Computed values

## Ti4GaSn (space group P-6m2)
hybrid DFT (HSE06) results
density of states within about 0.4 eV of the Fermi level: 0.556 states/eV per atom